## CdCu$_3$S$_3$Se [Amm2, orthorhombic]
PBE results
compression modulus: 67 GPa

## Cd$_5$HgS$_5$Se [P3m1, trigonal], P = 0.5 GPa
HSE06@PBE results
calculated E$_g$: 1.29 eV

## Rb$_2$Zn$_3$N$_2$Te [P6/mmm, hexagonal]
HSE06@PBE results
calculated E$_g$: 1.46 eV

## Zr$_2$SnHfO$_8$ [I$\bar{4}$2m, tetragonal]
r²SCAN results
volume: 11.3 Å3/atom

## α-cristobalite SiO2 [P41212], -1% uniaxial strain along [110]
PBEsol results
conduction-band effective mass: 0.54 m0
expt.: SiO2 (amorphous): electron mass = 0.5 m_e (film, tunnelling effective mass, thermally grown thin oxide, Fowler-Nordheim tunnelling)

## MnFePt$_2$ [I$\bar{4}$m2, tetragonal], uniaxial strain ε = -1.5% along [001]
r²SCAN+rVV10 results
calculated E$_g$: 0.00 eV

## MgCl$_2$ (magnesium chloride), nanosheet
r²SCAN results
average in-plane Young's modulus Y$_{2D}$: 41.64 N/m

## Au2CuCl3 [P-3m1]
optB88-vdW results
remark: doubtful
density of states within about 0.2 eV of the Fermi energy: 0.211 states/eV per atom

## ordered Al$_{0.75}$In$_{0.25}$N [P$\bar{4}$3m, cubic]
PBE results
frequency of the lowest Γ-point optical mode (negative values denote imaginary frequencies): 192.4 cm⁻¹

## Ge$_3$Br$_2$I$_4$ [P$\bar{3}$m1, trigonal], +1% biaxial strain parallel to (0001)
LDA+SOC results
calculated minimum direct energy gap: 1.071 eV

## Pb5SSeTe3 [I4mm], +0.8% uniaxial strain along [001]
PBE results
average strain perpendicular to the loading direction: -0.077 %

## SnHfS$_4$, nanosheet
optB88-vdW results
EA: 6.34 eV

## Si$_7$C [C2/m, monoclinic], +1.5% biaxial strain parallel to (001)
MACE-MPA-0 (machine-learned potential) results
volume: 18.0 Å3/atom

## hexagonal lithium peroxide [P6$_3$/mmc, hexagonal], uniaxially strained by +1.6% along [11$\bar{2}$0], zero transverse strain
PBEsol results
strain-induced change in total energy: 1.052 meV atom⁻¹
σ$_{uniaxial}$ (tensile > 0): 2.521 GPa

## HfNbO6Sn2 [P4/mmm, #123]
revTPSS results
density of states within about 0.2 eV of the Fermi energy: 0.326 states/eV per atom

## WSeO$_6$ [Pmma, orthorhombic]
PBE results
density of states within about 0.4 eV of the Fermi energy: 0.376 states/eV per atom